Formula  Symmetry  Theory  Modulus of rigidity (G) [GPa]  Young's modulus [GPa]  measured
Ba3Si6O12N2  P-3  DFT (r2SCAN)  47  118  -
InAl2N3  Cmc21  DFT (r2SCAN)  104  262  -
KMo2(P2O7)2  P-1  r2SCAN+U  33  85  -
YPtBi  F-43m  DFT (r2SCAN)  46  120  -
TiFeCoGe  F-43m  DFT (r2SCAN)  108  270  -
HfV2O6  Pbcn  r2SCAN+U  94  241  -
Ti5Zn2Ga  I4/mmm  DFT (r2SCAN)  65  164  -
popovite (Cu5O2(AsO4)2)  -  r2SCAN+U  41  101  -
reidite (ZrSiO4)  I41/a  DFT (r2SCAN)  115  298  ZrSiO4 (zircon, I41/amd): shear modulus 108.92 GPa (single crystal, 298 K, Hill average from single-crystal elastic constants, ultrasonic pulse), Young's modulus 206 GPa
Mg3MoN4  Pmn21  DFT (r2SCAN)  60  155  -
zinc sulfate  I-4  DFT (r2SCAN)  10  25  -
Ba2CaB6O12  R-3  DFT (r2SCAN)  26  68  -
magnesium orthoborate  Pnnm  r2SCAN+rVV10  88  218  -
Ac3SiTe2  Fddd  r2SCAN+rVV10  30  76  -
barium hexafluorosilicate  R-3m  DFT (r2SCAN)  29  75  -
LiBrO4·3H2O  P63mc  r2SCAN+rVV10  16  40  -
ScMo2O6  P21/c  DFT (r2SCAN)  109  281  -
Gd3Ag4Cd2  I4/mmm  DFT (r2SCAN)  24  64  -
Ti3W  P21/m  DFT (r2SCAN)  47  127  -
Mo3Mn3C  Fd-3m  DFT (r2SCAN)  125  305  -
T2-MgAl2C2  P-3m1  r2SCAN+rVV10  103  249  -
SrCoRuO5  P21/c  DFT (r2SCAN)  59  152  -
RbInTe2  I4/mcm  DFT (r2SCAN)  11  27  -
Sr2Ni8P  Amm2  DFT (r2SCAN)  54  140  -
BaLaF5  P4/nmm  DFT (r2SCAN)  35  91  -
Ba5OS4  R-3m  DFT (r2SCAN)  23  58  -
Ba2InOsO6  Fm-3m  DFT (r2SCAN)  87  220  -
AlSiCN  Pca21  DFT (r2SCAN)  160  385  -
PrSn2  Cmmm  r2SCAN+rVV10  32.2  82  -
Sc2NF  R-3m  DFT (r2SCAN)  63  160  -
Ti4Ni2C  Fd-3m  DFT (r2SCAN)  90  233  -
Sr2CaMoO6  P21/c  DFT (r2SCAN)  63  162  -